- intermetallic Zr<sub>3</sub>ZnGa<sub>3</sub> (space group C2/m): r2SCAN electric field gradient V<sub>zz</sub> at Zn 3.01 ×10²¹ V/m², η<sub>Q</sub>(Zn) 0.49, abs(C<sub>Q</sub>) for Zn 8.88 MHz, highest pure quadrupole resonance frequency of zinc 2.55 MHz